## AgCa2Ge(010) (Amm2), 7.7-Å-thick slab
GGA-PBE results
work function: 2.96 eV

## GeS, antimony dopant on a germanium site in a sheet, Sb doping level: 12.5%
GGA-PBEsol results
remark: doubtful
work function: 3.73 eV

## MoN(10-10) (P6_3/mmc), 5.0-Å-thick slab
r²SCAN results
work function: 4.47 eV
experiment: MoN (phase not stated): work function 5.33 eV (capacitor top electrode material)

## WC-type MoP(11-20), 9.7-Å-thick slab
RPBE results
work function: 4.42 eV

## CTa2(001) (Pbcn), 10.7-Å-thick slab
RPBE results
work function: 3.44 eV

## NaCl-type GdN(110), 5.2-Å-thick slab
GGA-PBEsol results
work function: 2.57 eV

## TaTe2 (P6_3/mmc), sheet, layer number N = 1
PBE+D3(BJ) results
work function: 4.42 eV

## HfTiGe2Si2 (F222), (110) surface, 10.9 Å film
DFT-LDA results
work function: 4.22 eV

## beta-Sn(100) (I4_1/amd), 11.9-Å-thick slab
GGA-PBEsol results
work function: 4.14 eV
experiment: work function 4.4 eV ((100) face)

## AuGa, (001) film, slab thickness of about 13 Å
GGA-PBEsol results
work function: 4.36 eV

## AlHf, (11-20) film, slab thickness of about 8 Å
GGA-PBEsol results
work function: 3.28 eV

## Bi2Sb2SeTe5, As substituting for Te (next to 1 Bi and 2 Sb) in a sheet, 20% As
DFT-LDA results
remark: doubtful
work function: 5.29 eV

## tetragonal Si2W(100), 6.5-Å-thick slab
GGA-PBE results
work function: 4.95 eV
experiment: Si2W (I4/mmm): work function 4.7 eV (300 K)

## BaLu2Zr (P-6m2), (11-20) surface, 5.2 Å film
GGA-PBE results
work function: 1.57 eV

## PdNi2 (Immm), (010) surface, 5.3 Å film
GGA-PBEsol results
work function: 4.94 eV

## WC-type NV(11-20), 9.5-Å-thick slab
revPBE results
work function: 3.96 eV
experiment: NV (Fm-3m): work function 2.75 eV (thermionic emission)